Calculated properties

formula; system; theory; remark; magnitude of the vacuum potential step across the slab [eV]
a free-standing (001) film of 6 cation layers cut from tetragonal (P42/nmc) HfO2; indexed on a 3.6 × 3.6 × 5.2 Å cell, with 4 H2O taken up on each face per 25 Å² cell; HSE06 on r²SCAN+rVV10 geometries; "not checked against measurements; the film left that phase as it relaxed, and what it became depends on the search; some molecules are loosely bound and turn easily; sensitive to the arrangement of H"; 1.29
vacuum-separated ZrO₂ (101) slab containing 5 cation planes and constructed from the tetragonal structure (space group P42/nmc); hkl in the 3.6 × 3.6 × 5.2 Å cell setting, 1 HF/45 Å² adsorbed on each face; PBEsol on r²SCAN+rVV10 geometries; "not checked against measurements; sensitive to the arrangement of H"; 0.01
free-standing (211) slab of antipolar orthorhombic (Pbca) Hf₀.₅Zr₀.₅O₂ with 5 cation layers; cations ordered in alternating Hf and Zr planes, 8 H₂O added to each face of the 90 Å² surface cell, Miller indices for a 10.0 × 5.2 × 5.1 Å cell; r²SCAN on r²SCAN+rVV10 geometries; "not checked against measurements; some molecules are loosely bound and turn easily; sensitive to the arrangement of H"; 0.23